Computed values

formula & space group & method & remark & result \\
\hline
rhombohedral NpSnCl6 (neptunium tin chloride) & R-3 & r2SCAN+U & - & ΔHf -1.71 eV atom⁻¹ \\
tetragonal intermetallic MnAg3Zn4 & P4/mmm & r²SCAN & metallic, and in good metals electrons carry most of the heat & Pugh's ductility index (B/G) 3.26; longitudinal elastic wave velocity (vl) 4.09 km/s; shear wave velocity 1.91 km/s; mean sound speed 2.15 km/s; Debye temp. 258 K; κL,min 0.72 W m-1 K-1 \\
rhombohedral PbZn(SO4)2 & R-3 & r2SCAN shifted to the HSE06 gap & - & energy at which direct absorption first reaches 1 per micrometre 6.45 eV; calculated absorption onset relative to the band gap 0.38 eV; energy at which direct absorption first reaches 10 per micrometre 6.70 eV; absorption coefficient at 589 nm from direct transitions 0.00 per μm; ideal PCE at 0.5 μm absorber thickness (direct transitions only) 0.0 % \\
tetragonal MnTiTaO6 (manganese titanium tantalum oxide) & P42nm & r2SCAN+U & - & asymptotic Curie temperature -41 K \\